Computed values

crystal	space group	system	experiment	functional	remark	result
SnTiS4	P3m1	-	-	r2SCAN	doubtful	hole effective mass (harmonic mean over directions) 0.283 m_0
Hg	P6/mmm	+0.8% [0001] uniaxial strain	unstrained Hg (solid): band gap = 0 eV (a metal, no gap)	PBE+D3	-	computed E_gap 0.0 eV